With HSE, we obtain for hexagonal FeAl5 in P-62m, #189 a magnetic moment of 0.29 μB/atom.